Calculated properties

Ni(CH3CH(CH3)NC(CH3)NC(CH3)CH3)* → Ni* + CH3CH(CH3)NC(CH3)NC(CH3)CH3* on the Al-terminated NiAl(100) surface by rev-vdW-DF2 (remark: this method missed its lab check; an earlier saddle may be higher) => activation barrier from the adsorbed reactant 1.05 eV
rutile TiO2 with 1 Ti replaced by C in a supercell of 16 formula units, stress-free, space group Cm, the ideal rutile cell's axes a ≤ b by DFT (LDA) (remark: the same calculation in PBEsol on the r2SCAN+rVV10 structure missed its lab check) => optical permittivity along a 6.70, optical permittivity along b 6.76, optical permittivity along c 7.90
aqueous conversion of [Hg(C3H2O4)2(H2O)]²⁻ (distorted seesaw, singlet, ligand bound by 3 carboxyl O) to [Hg(C3H2O4)2(H2O)2]²⁻ (trigonal bipyramidal, singlet, ligand bound by 3 carboxyl O), balanced by liquid water; ligand, in any protonation state: malonate by r2SCAN-D4/SMD//B3LYP-D4 with no outer waters (remark: not checked against measurements) => standard Gibbs energy change at 25 °C 10.4 kJ/mol
aluminum phosphide(100) surface (F-43m), outermost P atom on the P-terminated side of a relaxed Al/P-terminated slab, 19.2 Å thick, 1×1 surface cell, interlayer spacing 1.37 Å at the cut by DFT (r2SCAN) (remark: may depend on the slab's thickness) => outward displacement from the bulk site -0.08 Å, lateral displacement from the bulk site 0.35 Å, Bader charge -1.12 e, shortest P-Al distance 2.347 Å, atomic magnetic moment 0.12 μB
quartz (silica) (P3221), C_O–v_O pair, total spin moment of 0 μB in the +2 charge state and 1 μB in the +1 charge state by DD-r2SCAN (remark: an unsure charge correction) => transition level above valence band (+2/+1) 2.55 eV, transition level below conduction band (+2/+1) 8.03 eV
gas-phase dissociation Nb(iPr)F4 → Nb(iPr)F3 + F by r2SCAN-D4//ωB97X-D3(BJ) (remark: not checked against measurements) => bond dissociation energy at 0 K 5.59 eV
Ti substituting for Si at the coincidence interface of tetragonal MoSi2(110) with Ti-terminated TiN(111), on the highest-compression Si site, 1 solute per 0.71 nm², 4:9 surface-cell ratio, 0.1° in-plane rotation, TiN under 0.9% and 0.6% strain by DFT (r2SCAN) (remark: not checked against measurements; an idealized interface, with no sites tried inside the TiN) => segregation energy from a substitutional site in bulk MoSi2 (negative if bound) 0.16 eV
gaseous YCl3(NCMe), name: (acetonitrile)trichloroyttrium by binary-encounter-Bethe (BEB) theory on G0W0 levels//ωB97X-D3(BJ) (remark: not checked against measurements) => total electron-impact ionization cross section at 12 eV 0.791 Å², total electron-impact ionization cross section at 15 eV 4.00 Å², total electron-impact ionization cross section at 20 eV 8.89 Å², total electron-impact ionization cross section at 30 eV 15.4 Å², total electron-impact ionization cross section at 50 eV 20.5 Å², total electron-impact ionization cross section at 70 eV 21.4 Å²
BN (F-43m), interstitial H, neutral, 1 unpaired electron by r2SCAN + T-matrix (remark: not checked against measurements; leaves out scattering by the defect's spin or reorientation) => lowest resonant phonon-scattering frequency (sharp or broad, from the scattering phase shifts) 13 THz
single B atom adsorbed on Mo(211) by r2SCAN+rVV10 (remark: this method missed its lab check on barriers; the saddle lies beneath the surface; the slab's magnetism may be an artefact) => hopping diffusion barrier in the second easiest direction 1.915 eV
short-circuited TiN(001)/PbZr0.5Ti0.5O3(001)/TiN(001) heterostructure with PbZr0.5Ti0.5O3 in the tetragonal P4mm phase, 17 cation planes thick, ending in (Zr,Ti)O2, ordered alloy, rock-salt TiN strained to fit the film, abrupt single-domain model, planes counted from the interface that the polarization points away from by r2SCAN+rVV10 (remark: not checked against measurements; the electrode is strained by up to 5.5%) => out-of-plane polar cation-anion offset in cation plane 13 0.32 Å, out-of-plane polar cation-anion offset in cation plane 14 0.42 Å, out-of-plane polar cation-anion offset in cation plane 15 0.27 Å, out-of-plane polar cation-anion offset in cation plane 16 0.38 Å, out-of-plane polar cation-anion offset in cation plane 17 0.11 Å
H-terminated Si(111) (one H per surface Si atom), etch step (*Si)3Si(OH) + H2O(g) + NH3(g) → (*Si)2Si(OH)2 + *SiH + NH3(g) (H2O breaking the Si-Si back bond, with NH3 as the proton's relay), periodic slab with a lateral area of 1.15 nm² by HSE06-D3(BJ)//r2SCAN+rVV10 with a ωB97M-V cluster correction (remark: r2SCAN+rVV10 missed its lab check on barriers; a higher saddle may lie on the way; the saddle covers only part of the step) => activation barrier (from the adsorbed state) 2.28 eV, transition-state energy (relative to the separated reactants) 1.39 eV, reverse barrier (from the adsorbed products) 1.80 eV